Crystal & Space group & Case & Method & Remark & E_f [eV] \\
\hline
SnSi2 & P3m1 & neutral Sn vacancy (site 1 of 4), 36-atom cell, Sn-rich & rSCAN & doubtful: it includes the strain energy of another functional's geometry & 3.0 \\
YSc2Ga2N5 & R-3m & neutral N vacancy (next to 3 Ga and 3 Sc), 30-atom cell, from the pure elements & r2SCAN & - & 3.1 \\
rhombohedral Ga1 Ge2 Te2 Tl1 & R3m & neutral Ga-site vacancy (VGa), pure-element reservoirs, 24-atom supercell & PBE+D3(BJ) & - & 1.9 \\
orthorhombic As4 Ga3 In1 & Amm2 & neutral As-site vacancy (VAs) (next to 2 Ga and 2 In), pure-element reservoirs, 32-atom supercell & r2SCAN & - & 2.5 \\
trigonal Ca1 Mg1 Te2 & P3m1 & neutral Ca-on-Mg antisite defect (CaMg), 36-atom supercell at +1.2% equibiaxial strain parallel to (0001), pure elements as reservoirs & PBEsol & - & -1.3 \\
orthorhombic In1 N6 Sc5 & Cmmm & neutral N-site vacancy (VN) (site 4 of 4), pure-element reservoirs, 24-atom supercell & PET-OMat-S (machine-learned potential) & - & 1.9 \\
antimony telluride (Sb2Te3) & - & neutral Te-site vacancy (VTe) (6-fold site) in a sheet, biaxially strained in plane by -2%, supercell of 45 atoms, antimony-rich & RPBE & doubtful: it includes the strain energy of another functional's geometry & 1.1 \\
orthorhombic Ga1 In3 P1 Sb3 & Pmm2 & neutral Sb-on-P antisite defect (SbP), pure-element reservoirs, 32-atom supercell & vdW-DF-cx & doubtful: it includes the strain energy of another functional's geometry & -0.1 \\